Simulation summary

GW (G0W0 from r2SCAN) gives GaAlPAs (Pmm2) (+0.75% biaxial strain in the (100) plane) a theoretical band gap Eg of 1.91 eV.
DFT (PBEsol) predicts that SnFeMn (Pnma, no. 62) (-3.6% isotropic strain within the (001) plane) has a magnetic moment per atom of 1.56 Bohr magnetons per atom.